monoclinic vanadium platinum selenide VPt2Se6 [No. 12] by PBE+D3(BJ) -> average volume per atom 20.0 Å3/atom
cubic diamond (C), (111) surface plane, 14.4 Å film, hydrogen-capped by PBE0@PBE -> calculated band gap 3.93 eV; vs experimental value: bulk C (diamond, Fd-3m): band gap = 5.5 eV (300 K)
(110) antifluorite Na2Se surface [No. 225], 4.8 Å film by PBE -> mean nearest-neighbour distance 2.861 angstrom, separation of the film's two opposite outermost atomic planes 2.267 angstrom, shortest interatomic contact 2.861 angstrom
Sn2Si3Ge5 [Imm2] by PET-OMAD-S (machine-learned potential) -> incompressibility 63 GPa
t-HfO2 by PBE -> unit cell dimension a 3.604 angstrom, c-axis length 5.264 angstrom
hexagonal niobium sulfide NbS2 [No. 194], Va_Nb^0, 24-atom cell, S-rich by optB88-vdW (remark: doubtful: it includes the strain energy of another functional's geometry) -> E_form 1.52 eV
cadmium tin oxide Cd2SnO4, slab model of the (010) surface, about 10 Å thick, with Ge for the outermost Cd by PBEsol+U -> EA 4.52 eV
monoclinic InSb3Te6 [No. 6], freestanding sheet, 2 layers by LDA (remark: doubtful) -> ionization potential 4.76 eV
(100) orthorhombic lithium carbide LiC surface [No. 71], 9.1 Å film by LAK (remark: doubtful: it includes the strain energy of another functional's geometry) -> E_surf 0.58 J/m^2
trigonal MoO8TeZr [No. 156], freestanding sheet, 1 layer by PBE+D3(BJ) (remark: doubtful) -> EA 5.76 eV
monoclinic Bi3SbTe6 [No. 6], freestanding sheet, 2 layers by LDA -> ionization potential 5.29 eV
trigonal ordered MoSTe0.5Se0.5 [No. 156], Mo_Se^0 (site 2 of 2), 36-atom cell, from the pure elements by rev-vdW-DF2 -> E_form 4.55 eV